DFT results

HSE12 run on Nb5B2P (space group Fmmm), Bi-on-P substitution (Bi_P), 1 out of 4 finished: N(E) within ~0.4 eV of E_F = 0.197 states/eV per atom
r2SCAN+SOC run on Y2RhSi3 (space group P6_3/mmc) finished: N(E) within ~0.4 eV of E_F = 0.293 states/eV per atom
OFR2 run on Ba2Ir2SnSi (space group P4mm), Ge-on-Sn substitution (Ge_Sn), 1 out of 4 finished: N(E) within ~0.4 eV of E_F = 0.584 states/eV per atom
DFT-HSE06 run on HfSe (space group P6_3/mmc) finished: N(E) within ~0.4 eV of E_F = 0.277 states/eV per atom
DFT-r2SCAN run on Hf2Ti4In3 (space group C2/m), neutral Hf-on-Ti antisite (Hf_Ti) (next to 1 Hf, 6 In and 5 Ti), periodic cell with 27 atoms finished: N(E) within ~0.4 eV of E_F = 0.857 states/eV per atom
DFT-PBEsol run on Hf3ZrIn3 (space group P63/m), neutral B interstitial, 28-atom cell finished: N(E) within ~0.4 eV of E_F = 0.696 states/eV per atom
vdW-DF-C09 run on LaFe4Al8 (space group C2/m) finished: N(E) within ~0.4 eV of E_F = 0.635 states/eV per atom, spin polarization near the Fermi level = -32.48 %, maximum site-projected spin moment = 1.449 Bohr magnetons
SOGGA run on Ti3W5 (space group C2/m), neutral interstitial C atom (C_i), periodic cell with 24 atoms finished: N(E) within ~0.4 eV of E_F = 0.844 states/eV per atom
DFT-PBEsol run on MgAu6 (space group P4/mmm) finished: N(E) within ~0.4 eV of E_F = 0.281 states/eV per atom
DFT-r2SCAN run on Ti4GeSb7 (space group Pm), neutral vacant Ti site (Va_Ti) (site 3 of 4), periodic cell with 24 atoms finished: N(E) within ~0.4 eV of E_F = 0.473 states/eV per atom
DFT (LDA) run on Fe2Ir4GaAl (space group P4/mmm) finished: N(E) within ~0.4 eV of E_F = 0.871 states/eV per atom, spin polarization near the Fermi level = -56.88 %, maximum site-projected spin moment = 2.965 Bohr magnetons
rMS-RPBEl run on Nb3MoRu2 (space group P4/mmm), neutral Ru vacancy, 24-atom cell finished: N(E) within ~0.4 eV of E_F = 0.686 states/eV per atom
DFT-r2SCAN run on Ba2ZnSi3 (space group Fmmm), neutral vacant Ba site (Va_Ba) (next to 8 Si and 4 Zn), periodic cell with 24 atoms finished: N(E) within ~0.4 eV of E_F = 0.299 states/eV per atom
DFT-r2SCAN run on Ti4CdCu (space group Cmmm) finished: N(E) within ~0.4 eV of E_F = 0.891 states/eV per atom
SOGGA11 run on Cu3BiS4 (space group P-43m) finished: N(E) within ~0.4 eV of E_F = 0.628 states/eV per atom
optB88-vdW run on RhCu3Al6 (space group P3m1) finished: N(E) within ~0.4 eV of E_F = 0.193 states/eV per atom
OFR2 run on calcite-type TiBO3 (space group R-3c), Mn-on-Ti substitution (Mn_Ti), 1 out of 8 finished: N(E) within ~0.4 eV of E_F = 0.269 states/eV per atom, spin polarization near the Fermi level = 98.91 %, net magnetic moment of the simulation cell (spin only) = 11 Bohr magnetons, maximum site-projected spin moment = 4.463 Bohr magnetons
DFT-HSE06 run on TiNi5As (space group P4/mmm), neutral Ti vacancy, 28-atom cell finished: N(E) within ~0.4 eV of E_F = 0.206 states/eV per atom
DFT-r2SCAN run on TiMo2VS8 (space group P3m1), P-on-S substitution (P_S) (site 2 of 8), 1 out of 24 finished: N(E) within ~0.4 eV of E_F = 0.223 states/eV per atom, spin polarization near the Fermi level = 2.82 %, net magnetic moment of the simulation cell (spin only) = 3.783 Bohr magnetons, maximum site-projected spin moment = 0.987 Bohr magnetons
DFT-HSE06 run on MgYAl (space group P31m), Ge-on-Al substitution (Ge_Al) (next to 3 Mg and 6 Y), 1 out of 9 finished: N(E) within ~0.4 eV of E_F = 0.321 states/eV per atom
optPBE-vdW run on Zr4N3 (space group P-1) finished: N(E) within ~0.4 eV of E_F = 0.390 states/eV per atom
DFT-r2SCAN run on IrPt4Pd3 (space group C2/m), neutral vacant Pd site (Va_Pd) (next to 4 Pd and 8 Pt), periodic cell with 32 atoms finished: N(E) within ~0.4 eV of E_F = 1.349 states/eV per atom
HSEsol run on TiSn2PtSe8 (space group P1), neutral Ti-on-Sn antisite (Ti_Sn) (site 1 of 2), periodic cell with 24 atoms finished: N(E) within ~0.4 eV of E_F = 0.175 states/eV per atom
DFT-PBEsol run on MoNi2Si3 (space group R3m), W-on-Mo substitution (W_Mo), 1 out of 4 finished: N(E) within ~0.4 eV of E_F = 0.431 states/eV per atom
DFT-r2SCAN run on ScZrS (space group P4/nmm), In-on-Sc substitution (In_Sc), 1 out of 8 finished: N(E) within ~0.4 eV of E_F = 0.705 states/eV per atom
DFT-PBEsol run on La2Ni3MnSi4 (space group P-4m2) finished: N(E) within ~0.4 eV of E_F = 0.616 states/eV per atom, spin polarization near the Fermi level = 0.75 %, maximum site-projected spin moment = 2.331 Bohr magnetons
DFT-r2SCAN run on YTiPt6 (space group P4/mmm), neutral vacant Ti site (Va_Ti), periodic cell with 32 atoms finished: N(E) within ~0.4 eV of E_F = 0.622 states/eV per atom
DFT-r2SCAN run on Nb8V (space group I4/mmm), neutral vacant Nb site (Va_Nb) (14-fold site), periodic cell with 27 atoms finished: N(E) within ~0.4 eV of E_F = 1.320 states/eV per atom
BEEF-vdW run on Y2Cu2GeSn (space group P3m1), neutral vacant Cu site (Va_Cu) (7-fold site), periodic cell with 24 atoms finished: N(E) within ~0.4 eV of E_F = 0.293 states/eV per atom
DFT-PBEsol run on RhNiSi2 (space group P4mm), Pt-on-Ni substitution (Pt_Ni), 1 out of 8 finished: N(E) within ~0.4 eV of E_F = 0.374 states/eV per atom
rVV10 run on TiMo3Te8 (space group Pmm2), neutral Ti-on-Mo antisite (Ti_Mo) (site 2 of 3), periodic cell with 24 atoms finished: N(E) within ~0.4 eV of E_F = 0.742 states/eV per atom
DFT-r2SCAN run on W3Rh5 (space group Amm2), Re-on-W substitution (Re_W) (site 1 of 3), 1 out of 12 finished: N(E) within ~0.4 eV of E_F = 0.726 states/eV per atom